At the PBEsol level, AlIn2Sb3 (P3m1) (-2% uniaxial deformation along [11-20]) shows a theoretical band gap Eg of 0.28 eV.